| crystal | symmetry | functional | atomic volume [A^3/atom] |
|---|---|---|---|
| hexagonal KLa2Pt3As3 | P-6m2, #187 | DFT-r2SCAN | 23.9 |